Calculated properties

[DFT-r2SCAN] hexagonal Sc₂MnCo₃ (space group P6₃/mmc): relative change in magnetic moment per unit volumetric strain, (dM/M)/(dV/V) = 1.08, modulus of hydrostatic compression = 119 GPa
[DFT-r2SCAN] hexagonal Cr₂Rh₃Ir₃ (space group P6̄m2): relative change in magnetic moment per unit volumetric strain, (dM/M)/(dV/V) = 2.73, modulus of hydrostatic compression = 266 GPa
[DFT-r2SCAN] tetragonal Nb₅Mn₄Fe (space group P4/mmm): relative change in magnetic moment per unit volumetric strain, (dM/M)/(dV/V) = 2.53, modulus of hydrostatic compression = 219 GPa
[DFT-r2SCAN] cubic Mn₄Ir₇Ge₆ (space group Im3̄m): relative change in magnetic moment per unit volumetric strain, (dM/M)/(dV/V) = 0.33, modulus of hydrostatic compression = 193 GPa
[DFT-r2SCAN] orthorhombic Ti₂VC₂ (space group Cmcm): relative change in magnetic moment per unit volumetric strain, (dM/M)/(dV/V) = 2.05, modulus of hydrostatic compression = 237 GPa
[DFT-r2SCAN] tetragonal Mn₆AlSi (space group P4/mmm): relative change in magnetic moment per unit volumetric strain, (dM/M)/(dV/V) = 1.03, modulus of hydrostatic compression = 105 GPa
[DFT-r2SCAN] tetragonal YFe₂Al₂B (space group P4/mmm): relative change in magnetic moment per unit volumetric strain, (dM/M)/(dV/V) = 2.15, modulus of hydrostatic compression = 107 GPa
[r2SCAN+rVV10] hexagonal NbWSe₄ (space group P6̄m2): relative change in magnetic moment per unit volumetric strain, (dM/M)/(dV/V) = 0.85, modulus of hydrostatic compression = 38.8 GPa